The reaction O-H* + AlEt3 → O-AlEt2* + C2H6 (AlEt3 = triethylaluminium) on amorphous SiO2 with 4.1 OH per nm² (1.45 nm² cell, gas at 10 Pa) was studied in transition-state theory on rev-vdW-DF2//r²SCAN+rVV10 (remark: this method missed its lab check on sticking probabilities; one patch of a glass that a learned potential made; the slab has a lower form), where its log10 of the net rate per site in s⁻¹, ignoring competing reactions (150 °C) equals 4.4, its log10 of the net rate per site in s⁻¹, ignoring competing reactions (250 °C) equals 4.3, its log10 of the net rate per site in s⁻¹, ignoring competing reactions (350 °C) equals 4.2 and its log10 of the net rate per site in s⁻¹, ignoring competing reactions (450 °C) equals 3.7.